Computed values

monoclinic TaNbO5 in P21/m, no. 11 by DFT (r2SCAN) → density 6.04 g/cm³, energy above competing phases 14 meV/atom, cohesive energy 7.06 eV/atom
NaLi2Mg6Ga3Te12 in I-42m by hybrid DFT (HSE06) → theoretical band gap 2.71 eV
cubic Li2FeO4 in Fd-3m, no. 227 by r²SCAN+rVV10 → volume 9.4 Å³ per atom
triclinic Y15Ga3TeS11(11-3) slab in P1, no. 1 by DFT (r2SCAN) → surface energy 0.71 J/m²
monoclinic Mn15IrO48Cl16 in Pm, no. 6 by HSE06+D3 → theoretical band gap with spin-orbit coupling 1.98 eV, density 2.74 g/cm³
triclinic NiTi9O15 in P-1, no. 2 by DFT (r2SCAN) → volume 10.3 Å³ per atom
orthorhombic CsPt2Te3 in Pmmn, no. 59 by r²SCAN+rVV10 → theoretical band gap 0.00 eV
tetragonal Mg2FeIr2 in I4/mmm, no. 139 by DFT (r2SCAN) → largest atomic moment 3.43 μB, magnetisation 0.00 T, size of the spin polarisation at Fermi level 0.00 %, lead of parallel spins over the best other order -6 meV per magnetic atom
hexagonal ZrCl2 in P63/mmc, no. 194 by r²SCAN+D4 → formation energy -2.02 eV per atom; vs observed: ZrCl2 (phase not stated): formation enthalpy = -502 kJ/mol (298.15 K)
Ti6PdZn in Pm-3 by r²SCAN+rVV10 → shear modulus 52 GPa, Young's modulus 138 GPa
orthorhombic ErLuNi(010) slab in Pnma, no. 62, no spin by DFT (r2SCAN) → work function 3.21 eV
orthorhombic Mg3NiO4 in Cmmm, no. 65 by r²SCAN+U → volume 9.2 Å³ per atom
monoclinic CuSe2O5(110) slab in C2/c, no. 15 by r²SCAN+U+rVV10 → surface energy 0.35 J/m²
orthorhombic SiTe2 in Ibam, no. 72 by r²SCAN+rVV10 → volume 34.6 Å³ per atom
Ta6SnTe in Cmcm by DFT (r2SCAN) → density 13.02 g/cm³, energy above competing phases 143 meV/atom, cohesive energy 6.68 eV/atom, states at Fermi level 0.79 per eV per atom
orthorhombic Ba2GeO4 in Pna21, no. 33 by hybrid DFT (HSE06) → magnetic moment 0.00 μB per atom
Y12Hf15N28 in R-3m by DFT (r2SCAN) → volume 12.8 Å³ per atom
rhombohedral Mg2SeS in R-3m, no. 166, start: r²SCAN by G0W0 from r²SCAN → least direct gap by G0W0 from r2SCAN 4.65 eV, excess of the least direct gap over the band gap by G0W0 from r2SCAN 0.77 eV
hexagonal TaO(10-11) slab in P-62m, no. 189 by DFT (r2SCAN) (remark: perhaps lowered by a distortion) → surface energy 0.10 J/m²
trigonal TmAl2Ge2(01-13) slab in P-3m1, no. 164 by DFT (r2SCAN) → surface energy 0.75 J/m²
orthorhombic MoO(OH) in Pnma, no. 62 by r²SCAN+U → density 5.46 g/cm³, energy above competing phases -27 meV/atom
orthorhombic NiPt6Al2 in Fmmm, no. 69 by DFT (r2SCAN) → volume 14.2 Å³ per atom
tetragonal La3Ga14Pb2(001) slab in I4/mmm, no. 139 by DFT (r2SCAN) → surface energy 0.13 J/m²
NiW4S8 in P63mc by DFT (r2SCAN) → magnetic moment 0.00 μB per atom